Calculated properties

| formula | space group | functional | result |
|---|---|---|---|
| orthorhombic Sn2Au3La | Immm, #71 | DFT-r2SCAN | La 5d orbital occupancy per atom 2.2; occupied La 5d band center relative to the Fermi level -2.76 eV; La 4f orbital occupancy per atom 0.2; occupied La 4f band center relative to the Fermi level -2.37 eV; Au 5d orbital occupancy per atom 9.6; occupied Au 5d band center relative to the Fermi level -4.61 eV |
| Ba6Si2O | P21/c | DFT-r2SCAN | Ba 5p orbital occupancy per atom 5.9; DOS-weighted average of E − E_VBM over occupied Ba 5p states -14.38 eV; Si 3p orbital occupancy per atom 4.2; DOS-weighted average of E − E_VBM over occupied Si 3p states -1.31 eV; O 2p orbital occupancy per atom 5.3; DOS-weighted average of E − E_VBM over occupied O 2p states -4.00 eV |